[DFT (r2SCAN)] SrO2 [I4/mmm]: total magnetic moment per atom = 0.00 μB per atom
[DFT (r2SCAN)] GdScSb [P4/nmm, no. 129]: total magnetic moment per atom = 0.15 μB per atom